Q: What does r2SCAN+rVV10 give for Al on Mo's site in alpha-MoO3 (Pnma) (remark: this charge state isn't settled)?
A: The minimum Al–O interatomic distance in charge state +1 is 1.78 Å, the off-centre displacement of the Al atom at charge +1 is 0.64 Å, the minimum Al–O interatomic distance in charge state 0 is 1.81 Å, the off-centre displacement of the Al atom at charge 0 is 0.62 Å, the minimum Al–O interatomic distance in charge state -1 is 1.79 Å and the off-centre displacement of the Al atom at charge -1 is 0.47 Å.